Simulation summary

interstitial hydrogen near the interfaces of SiO₂ with the two polar faces of 4H-SiC (model 3) (2.0 Å from interface 2 on the amorphous SiO₂ side, C face (0001̄) of 4H-SiC, q = +1: 1 C bonds, q = -1: 1 C bonds) was studied in DFT (r2SCAN) (remark: one site in one model; includes a wider rearrangement of the stack; its depth differs with its charge; the same calculation in HSE06 missed its lab check), where its (+1/-1) charge transition level above the VBM of 4H-SiC equals 0.52 eV.